{"compound": "Sc-decorated Σ17 [001](530) symmetric tilt GB of bcc-Mo", "system": "solute coverage 1.15 atoms/nm²", "method": "r2SCAN", "remark": "this method missed its lab check", "segregation energy from its most stable site in bulk Mo (negative if bound) (most stable site) [eV]": -0.48}